First-principles data

r2SCAN + transition-state theory with r2SCAN vibrations run on vacancy left by removing one Lu atom from the Lu/Si-terminated (001) surface of CrB-type LuSi, bulk-terminated surface (remark: this method missed its lab check on pure metals' adatoms; this ideal face wouldn't be stable in equilibrium) finished: log₁₀(D∥ / cm² s⁻¹) of the defect at 300 °C, parallel to [100] = -17.5, log10 of the mass-transfer surface diffusivity δs·Ds in cm^3/s along [100] at 100 °C, stoichiometric composition = -47.4, log10 of the mass-transfer surface diffusivity δs·Ds in cm^3/s along [100] at 300 °C, stoichiometric composition = -34.3, log10 of the mass-transfer surface diffusivity δs·Ds in cm^3/s along [100] at 400 °C, stoichiometric composition = -30.7
DD-PBE0 on HSE06 geometries run on InGaZnO4 (space group P2/m), P replacing O, Ga and Zn ordered in rows, charge +2, spin 1/2, on the O site with 2 Ga and 2 Zn at a mean 2.03 Å, about C1 symmetry, nucleus: In with 6 O at 2.06 to 2.38 Å, 3.06 Å from the atom with the most spin (remark: this charge is never the stable one; the isotropic part lacks core polarization) finished: isotropic hyperfine coupling constant a_iso for ¹¹⁵In = 78.4 MHz, ¹¹⁵In anisotropic HF coupling A_aniso (A∥ = A_iso + 2A_aniso) = 5.72 MHz
PBEsol run on Be-Si co-doped wurtzite AlN with 25% Be and 25% Si on the cation sites, fully relaxed, single Al24Be12Si12N48 SQS (remark: the same calculation in r2SCAN+rVV10 missed its lab check) finished: in-plane optical dielectric constant (perpendicular to c) = 4.67, out-of-plane optical dielectric constant (parallel to c) = 4.88
r2SCAN with semicore states run on indium gallium oxide (amorphous, 1 In per 1 Ga), O atom (bonded to 2 In and 1 Ga at 1.90 to 2.12 Å), melt-quench model no. 1, without defects (remark: such values missed their lab check; a learned potential made the glass) finished: nuclear quadrupole coupling constant C_Q of ¹⁷O = 4.56 MHz
HSE06 on r2SCAN geometries run on W-doped In2O3 (Ia-3, 9.5×10²⁰ cm⁻³, 3.12% of In sites substituted), neutral dopant in a periodic supercell, site coordinated by 6 O, undoped r2SCAN lattice parameters, site symmetry 2, without SOC (remark: this method missed its lab check; another form is close in energy, and other methods may prefer it) finished: calculated carrier-induced bandgap shift at matched electron density (undoped host, uniform neutralising background) = -0.108 eV, increase in the absorption threshold energy on adding the same number of electrons to the undoped host in jellium = 1.134 eV, optical effective mass of the undoped host with the same number of electrons added in a jellium background = 0.368 m0, bare free-carrier plasmon energy of the impurity-free host with the same number of added electrons in jellium = 1.89 eV
PBE0-D3(BJ)/SMD//B3LYP-D4 run on the aqueous cleavage of the Si-Si bond of SiH2(OH)-SiF3 (a cluster model of silicon) by HF, 3 further explicit waters, etchant at 1 mol/L, associative path (remark: this method missed its lab check) finished: complexation free energy at 25 °C (reactant complex minus separated reactants) = 16.1 kJ/mol, Gibbs activation energy ΔG‡ of TS1 measured from the separate reactants (2 H transfers with formation of the Si-F bond, 25 °C) = 33.8 kJ/mol, ΔG of the first intermediate (adduct) vs. separated reactants at 25 °C = 18.4 kJ/mol, Gibbs energy change from the separated reactants to transition state 2 (Si–Si bond scission) at 25 °C = 42.8 kJ/mol, G_rel of intermediate 2 after bond scission and attachment of a new group to the center (25 °C, reference: separated reactants) = 36.0 kJ/mol, TS3 free energy relative to the reactants at infinite separation (Si-O bond-forming step with H transfer, T = 25 °C) = 20.6 kJ/mol
HSE06 ΔSCF on r2SCAN+rVV10 geometries run on gaseous tris(methylcyclopentadienyl)scandium (Sc(MeCp)3), Sc atom (bonded to 15 C), isolated gas-phase molecule (remark: its lab check passed, but lacked some of these elements; less sure for a transition metal in a compound) finished: core-level Sc 2p3/2 binding-energy shift (relative to Sc bonded to 15 C in gaseous ScCp3) = -0.36 eV
HSE06 run on cubic Sc2O3 (space group Ia-3), interstitial F (remark: a lower state may be missing; this method missed its lab check) finished: lowest stable net charge = -1 e
harmonic transition-state theory on RPBE//rev-vdW-DF2 run on the reaction SiCH3* + H* → CH4* + Si* on Si-terminated C54-TiSi2(111) (remark: the surface itself rearranges) finished: lg(k_rev/s⁻¹) at 300 °C, site-normalised, unit coverages = -8.3
r2SCAN+rVV10 run on H/Si(001)-(2×1), band of the bend of SiH bonded to three Si (4 modes per cell) at the reacting site before the step BH3(g) + H* → BH2* + H2(g) (at a surface Si atom), computational cell 2.4 nm² in area finished: harmonic vibrational frequency of the band's lowest mode = 599 cm⁻¹, highest harmonic frequency in the band = 633 cm⁻¹
B2GP-PLYP-D3(BJ)//ωB97X-D3(BJ) run on gas-phase ion-pair formation e⁻ + Mo(EtCp)2H → Mo(EtCp)2⁺ + H⁻ + e⁻ (remark: not checked against measurements) finished: thermochemical onset at 0 K = 7.91 eV
r2SCAN+rVV10 run on adsorbate-free Ge(001)-(2×1), reaction H2O(g) → OH* + H* (dissociative adsorption) at the two atoms of one dimer (bare Ge and bare Ge), slab model with a 2.56 nm² lateral cell (remark: not checked against measurements) finished: reactant adsorption energy (negative if bound) = -0.65 eV, overall reaction energy, from the separated reactants to the product = -1.27 eV